ωB97M-V//ωB97X-D3(BJ) gives the gas-phase dissociative ionization e⁻ + Sb(SiH3) → Sb + SiH3⁺ + 2 e⁻ (remark: not checked against measurements) a thermochemical threshold energy at 0 K of 10.22 eV.
B2GP-PLYP-D3(BJ)//ωB97X-D3(BJ) gives the gas-phase dissociative electron attachment e⁻ + SiH3(iBu) → SiH2(iBu) + H⁻ (remark: not checked against measurements) a thermochemical threshold energy at 0 K of 3.32 eV.
r²SCAN+rVV10 predicts that ZnMe2 adsorbed on bare cubic TaN(100), distorted (associative (non-dissociative) adsorption at 0.65 nm⁻²) (remark: the thin slab distorts; the surface is metastable, as it has a lower form) has a deformation energy of the surface of 0.32 eV, a deformation energy of the adsorbate of 0.66 eV, an interaction energy of the deformed adsorbate and surface of -2.24 eV and a nonlocal dispersion term of the adsorption energy of -0.49 eV.
r²SCAN+rVV10 gives the reaction [C2H2N3]* + Ru(EtCp)2 → EtCp* + [C2H2N3]Ru(EtCp) (Ru(EtCp)2 = bis(ethylcyclopentadienyl)ruthenium) at a full inhibitor layer of 1,2,4-triazole (bound by triazole + NH2* → C2H2N3* + NH3; 3.4 per nm²), less one molecule per cell, on NH2/NH-terminated amorphous Si3N4 (4.3 NH2/nm², 4.3 NH/nm²) (supercell area of 1.16 nm²) (remark: not checked against measurements; from a constrained structure, not a true saddle; its edge-sharing tetrahedra may be unusually reactive; one patch of a glass that a learned potential made; the slab has a lower form) a transition-state energy (relative to the separated reactants) of 4.58 eV and an activation barrier (from the adsorbed state) of 5.70 eV.
scalar-relativistic r²SCAN gives an isolated neutral Li–Ru atom pair (for the lowest-energy unrestricted determinant found) a net number of unpaired spins (0.1 Å apart) of 1, a net number of unpaired spins (0.125 Å apart) of 1, a net number of unpaired spins (0.15 Å apart) of 1, a net number of unpaired spins (0.2 Å apart) of 1, a net number of unpaired spins (0.25 Å apart) of 1 and a net number of unpaired spins (0.3 Å apart) of 1.
rev-vdW-DF2//r²SCAN+rVV10 predicts that the reaction HfCl4 → HfCl3* + Cl* at a full inhibitor layer of aniline (bound by aniline → C6H6N* + ½ H2; 4.3 per nm²), less one molecule per cell, on bare NiAl(110) (0.92 nm² cell) (remark: not checked against measurements) has a reaction energy (from the separated reactants to the adsorbed products) of -0.41 eV.
r²SCAN+rVV10 predicts that a slab model of the orthorhombic Pca21 ZrO2 (101) surface (free-standing, 8 cation layers) (polar direction c, strained +3% along both in-plane directions, no surface passivation) (remark: not checked against measurements; it may have no barrier to the lower form; only metastable) has a mean bond length of O bound to 2 cations (at the polarization's positive face) of 2.02 Å, a mean Bader charge of O bound to 2 cations (at the polarization's positive face) of -1.28 e, a mean bond length of O bound to 3 cations (at the polarization's positive face) of 2.14 Å and a mean Bader charge of O bound to 3 cations (at the polarization's positive face) of -1.33 e.
r²SCAN+rVV10 gives the Al(110) surface carrying 4.4 adsorbed hydrogen atoms per nm², with no termination before adsorption (cell area 0.90 nm²) (remark: a rebuilt layer, which a real surface needn't reach) a mean Bader charge before the modification (lifted surface Al bonded to 4 H of the added atoms) of -0.07 e, a mean Bader charge after the modification (lifted surface Al bonded to 4 H of the added atoms) of 1.87 e, a mean length of the intact back bonds to Al before the modification (lifted surface Al bonded to 4 H of the added atoms) of 2.822 Å and a mean length of the intact back bonds to Al after the modification (lifted surface Al bonded to 4 H of the added atoms) of 2.869 Å.
DFT (r2SCAN) predicts that a Si dangling bond bonded to two C atoms and one N atom near the interface between nitrided SiO2 and 4H-SiC(11-20) (0.6 Å into the 4H-SiC from interface 2, total charge -1, reaction: Si-H → H in one of that atom's back bonds) (remark: one path at one site in one model; the bonds that change differ from those named; the same calculation in HSE06 missed its lab check) has an energy of the transition state relative to the neutral passivated site alone and an electron at the conduction edge of 4H-SiC of 3.03 eV and an energy of the final state relative to the neutral passivated site alone and an electron at the conduction edge of 4H-SiC of 2.76 eV.
PBEsol on HSE06 geometries predicts that Cr on Ga's site in β-Ga2O3 (space group C2/m) (charge +1, spin 1, on the Ga site with 6 O at a mean 2.00 Å, about Cs symmetry, nucleus: Ga with 4 O at 1.83 to 1.89 Å, 3.44 Å from the atom with the most spin, mean of 2 alike) (remark: the isotropic part lacks core polarization) has an isotropic ⁶⁹Ga hyperfine coupling a of 7.40 MHz and an axial ⁶⁹Ga hyperfine coupling b (A∥ = a + 2b) of 0.68 MHz.
r²SCAN ΔSCF on r²SCAN+rVV10 geometries gives an O atom (bonded to 2 O) of intact adsorbed O3 on 0.25 ML O(hcp)/Ru(0001)-(2×2) (areal coverage of 0.99 per square nanometer) (remark: not checked against measurements; at best metastable, as a reacted form is lower) a core-level O 1s binding-energy shift (relative to O bonded to 2 O in gaseous O3, after adding the adsorbate-free surface's work function) of -9.86 eV, an initial-state part of the O 1s shift (relative to O bonded to 2 O in gaseous O3, after adding the adsorbate-free surface's work function) of -4.36 eV and a final-state (screening) part of the O 1s shift (relative to O bonded to 2 O in gaseous O3, after adding the adsorbate-free surface's work function) of -5.50 eV.
binary-encounter-Bethe (BEB) theory on Hartree-Fock orbitals with an ωB97M-V threshold predicts that gaseous Ir(OAc)3 (name: tris(acetato)iridium) (remark: not checked against measurements; Hartree-Fock's electronic state may differ from DFT's) has an electron-impact ionization rate coefficient (Maxwellian electrons, kT = 2 eV) of 3.9e-16 m³/s, an electron-impact ionization rate coefficient (Maxwellian electrons, kT = 3 eV) of 3.2e-15 m³/s, an electron-impact ionization rate coefficient (Maxwellian electrons, kT = 5 eV) of 2.3e-14 m³/s and an electron-impact ionization rate coefficient (Maxwellian electrons, kT = 10 eV) of 1.4e-13 m³/s.
rev-vdW-DF2 gives Ir(acac)3 adsorbed on bare Ir(111) (associative (non-dissociative) adsorption at 0.63 nm⁻²) a shortest bond from adsorbate O to surface Ir of 2.04 Å.
r²SCAN+rVV10 predicts that a single Mo adatom on the Cu(100) surface whose outermost layer is one-quarter Al (remark: the added element's arrangement is assumed) has an energy change on exchange with a surface atom of -0.691 eV.
transition-state theory on optB88-vdW//r²SCAN+rVV10 predicts that the reaction W(CO)6 → W(CO)5* + CO* at a full inhibitor layer of butanethiol (bound by BuSH → C4H9S* + ½ H2; 5.6 per nm²), less one molecule per cell, on clean TiN(100) (at a gas pressure of 10 Pa, in a 1.78 nm² simulation cell) (remark: not checked against measurements; a structure isn't fully relaxed; an unconfirmed saddle; other bonds change too; the product can fall back, so it assumes a further step that takes 1 s; the reference layer relaxed to a lower form; with estimated vibrations) has a log10 of the net rate per site in s⁻¹, ignoring competing reactions (150 °C) of -29.2, a log10 of the net rate per site in s⁻¹, ignoring competing reactions (250 °C) of -24.8 and a log10 of the net rate per site in s⁻¹, ignoring competing reactions (350 °C) of -23.2.
DFT (LDA) predicts that Ca-doped polar orthorhombic HfO2 (Pca2₁) with Ca on 3.12% of cation sites and charge-compensating vacancies on 1.56% of O sites (epitaxial constraint: polar phase (111), biaxial strain -2%, orientation of lowest energy for this phase, 1 SQS, Hf31CaO63) (remark: not checked against measurements) has an energy relative to the polar Pca21 film of 0.0 meV per formula unit.
DFT (LDA) gives wurtzite AlN with Zn on 12.5% of the cation sites and Si on 12.5% of the cation sites (stress-free, one quasi-random Al36Zn6Si6N48 cell) a static permittivity perpendicular to c (at fixed strain) of 8.70 and a static permittivity along c (at fixed strain) of 10.06.
r²SCAN+rVV10//rev-vdW-DF2 predicts that CH3CHNHCH3(ads) → CH3CNHCH3(ads) + H(ads) on Ni-terminated δ-Ni2Si(100) (axes b < a < c) (remark: the same calculation in rev-vdW-DF2 missed its lab check) has an activation barrier from the adsorbed reactant of 0.81 eV.
HSE06 (partly with r²SCAN force constants) + T-matrix and Boltzmann transport gives interstitial H in zinc-blende InP (space group F-43m) (charge +1, no free-carrier scattering, 1e20 defects/cm³) (remark: the same calculation in r2SCAN missed its lab check on dopants that give free carriers; the defect's scattering is probably a little low; rough, as an atom is too loosely held to be harmonic) a lattice thermal conductivity at 200 K of 31.8 W/(m K), a lattice thermal conductivity at 400 K of 18.9 W/(m K) and a lattice thermal conductivity at 600 K of 13.3 W/(m K).
r²SCAN+rVV10 predicts that HF-treated MoO3(010) (alpha phase, bare before treatment, 7.0 molecules adsorbed per nm²) (cell area 1.29 nm²) (remark: a rebuilt layer, which a real surface needn't reach; the slab may be too thin) has a mean Bader charge before the modification (lifted surface O bonded to 2 H of the added atoms) of -0.70 e and a mean Bader charge after the modification (lifted surface O bonded to 2 H of the added atoms) of -1.21 e.
ωB97X-D3(BJ) predicts that the gas-phase protolysis RuCp2 + HCl → RuCpCl + CpH has a reaction entropy at 298 K and 1 bar of 86.1 J/(mol K) and a zero-point contribution to the reaction enthalpy of 5.4 kJ/mol.
r²SCAN+rVV10 predicts that a 4-atom Cu cluster on a free monolayer of MoS2, with one top S in 16 missing (lowest form found, unreacted with the surface) (remark: this method missed its lab check) has an energy per atom relative to the bulk metal of 1.03 eV and a binding energy per atom against free atoms (positive if bound) of 3.11 eV.
LAK on r²SCAN geometries gives an O atom (bonded to 2 In and 1 Ga; 3.78 Å from the defect) at an O vacancy (charge +2; the missing O was bonded to 1 In, 1 Ga and 1 Zn; nearest metals In at 1.8 Å, Zn at 2.1 Å, Ga at 2.5 Å, Zn at 2.8 Å and Zn at 3.1 Å) in reduced-density amorphous InGaZnO4 (ρ = 5.24 g cm⁻³) (remark: such values missed their lab check; a learned potential made the glass; includes a lasting rearrangement of the glass) a quadrupole coupling C_Q of ¹⁷O of 5.50 MHz.
harmonic transition-state theory on r²SCAN+rVV10//rev-vdW-DF2 predicts that CCN* -> C2* + N* on PtSi(011) with Si termination, in the b < a < c setting (remark: the same calculation in rev-vdW-DF2 missed its lab check on barriers; the surface itself rearranges) has a log10 of the forward rate constant in s⁻¹ (200 °C) of -22.9, a log10 of the forward rate constant in s⁻¹ (300 °C) of -16.6, a log10 of the forward rate constant in s⁻¹ (400 °C) of -12.1 and a log10 of the backward rate constant in s⁻¹ (300 °C, per site at unit coverages) of -0.3.